1. amorphous SiO2 with surface trimethylsilyloxy (2.1 nm⁻²) and OH (2.1 nm⁻²) species, band of the antisymmetric C-H stretch of CH3 bonded to Si (18 modes per cell), cell area 1.5 nm²: GGA-PBEsol (remark: not checked against measurements; one small patch, and a learned potential made the glass; rough, from few k-points) sum of the two in-plane components of the infrared intensity per cell 80 km/mol
2. β-Si3N4(0001) with 6.0 NH2 and 6.0 NH per nm², band of the C-H stretch of CH3 bonded to N (the lower in wavenumber of 2 such; 2 modes per cell) at the reacting site after the step N-H* + SiMe2(NMe2)2 → N-SiMe2(NMe2)* + HNMe2, 1.5 nm² cell: rev-vdW-DF2 (remark: not checked against measurements; the product may have lower forms) IR intensity per cell with the field normal to the surface 120 km/mol
3. Si(001)-(2×1) surface covered with adsorbed chlorine, band of the symmetric Si-Cl stretch of Cl bonded to Si (mixed with the Ge-Si stretch of Si bonded to three Cl and Ge; skeletal bend at Si bonded to three Cl and Ge; one mode per cell) at the reacting site after the step SiCl2(g) + Cl* → SiCl3* (at a surface Ge atom next to Ge), cell area 2.4 nm²: GGA-PBEsol (remark: not checked against measurements; the product may have lower forms) IR intensity per cell with the field normal to the surface 19 km/mol
4. (NH2 + H)/AlN(10-10) at full coverage (one NH2 atop each surface Al, one H atop each surface N), band of the antisymmetric Mo-O stretch of O bonded to Mo (mixed with the twist of NH2 bonded to Al and Mo; one mode per cell) at the reacting site after the step N-H* + MoO2Cl2 → N-MoO2Cl* + HCl, cell area 0.9 nm²: GGA-PBEsol (remark: not checked against measurements; the product may have lower forms; rough, from few k-points) sum of the two in-plane components of the infrared intensity per cell 370 km/mol
5. hydroxylated m-HfO2(001) surface at a bridging OH coverage of 7.6 nm⁻², band of the Hf-Cl stretch of Cl bonded to Hf (2 modes per cell) at the reacting site after the step O-H* + HfCl4 → O-HfCl3* + HCl, cell area 1.1 nm²: r2SCAN+rVV10 (remark: not checked against measurements; the product may have lower forms) IR intensity per cell with the field normal to the surface 22 km/mol
6. amorphous Al2O3 with 7.2 OH/nm², band of the O-H stretch of OH bonded to two Al (the 2nd highest in wavenumber of 3 such; one mode per cell), cell area 1.1 nm²: GGA-PBEsol (remark: not checked against measurements; one small patch, and a learned potential made the glass; rough, from few k-points) sum of the two in-plane components of the infrared intensity per cell 38 km/mol
7. hydroxylated wurtzite ZnO(0001), with 5.6 bridging OH per nm², band of the skeletal bend at Mo bonded to Cl and four O (mixed with the Zn-O stretch of O bonded to Mo and Zn; the higher in wavenumber of 2 such; one mode per cell) at the reacting site after the step O-H* + MoO2Cl2 → O-MoO2Cl* + HCl, 1.1 nm² cell: GGA-PBEsol (remark: not checked against measurements; the slab has an unscreened polarization field; the product may have lower forms; rough, from few k-points) sum of the two in-plane components of the infrared intensity per cell 27 km/mol
8. fluorinated rutile SnO2(110), with 4.7 terminal F and 4.7 bridging F per nm², band of the skeletal bend at Sn bonded to two F and four O (mixed with the symmetric Sn-F stretch of F bonded to two Sn; 2 modes per cell), cell area 1.3 nm²: GGA-PBEsol (remark: not checked against measurements) IR intensity per cell with the field normal to the surface 51 km/mol
9. H-terminated Ge(100)-(2×1) (one H per dimer atom), band of the bend of GeH bonded to three Ge (6 modes per cell) at the reacting site after the step Ge-H* + Hf(NMe2)4 → Ge-Hf(NMe2)3* + HNMe2, cell area 1.3 nm²: GGA-PBEsol (remark: not checked against measurements; the product may have lower forms) IR intensity per cell with the field normal to the surface 1.1 km/mol
10. clean Ru(0001), band of the in-plane vibration of H bonded to three Ru (the lower in wavenumber of 2 such; one mode per cell) at the reacting site before the step Me* + H* → CH4 (earlier: CH4 dissociates at a bond to H), cell area 1.0 nm²: rev-vdW-DF2 (remark: not checked against measurements) IR intensity per cell with the field normal to the surface 0.3 km/mol
11. GaN(0001), with OH on three in four of the top Ga atoms and H2O on the rest, band of the torsion of OH bonded to Ga (the 2nd highest in wavenumber of 4 such; 2 modes per cell), 1.0 nm² cell: r2SCAN+rVV10 (remark: not checked against measurements; the slab has an unscreened polarization field) IR intensity per cell with the field normal to the surface 7.5 km/mol
12. H-terminated diamond(111) (one H per surface C atom), band of the C-H stretch of CH bonded to three C (3 modes per cell) at the reacting site after the step C-H* + SiMe3(NMe2) → C-SiMe3* + HNMe2, cell area 0.9 nm²: GGA-PBEsol (remark: not checked against measurements; the product may have lower forms) IR intensity per cell with the field normal to the surface 5.0 km/mol
13. hydroxylated (111) surface of bixbyite In2O3 with a bridging OH density of 3.4 nm⁻², band of the O-H stretch of weakly hydrogen-bonded OH bonded to three In (the lower in wavenumber of 2 such; one mode per cell) at the reacting site after the step O-H* + HfCl4 → O-HfCl3* + HCl, cell area 1.8 nm²: GGA-PBEsol (remark: not checked against measurements; the product may have lower forms) IR intensity per cell with the field normal to the surface 220 km/mol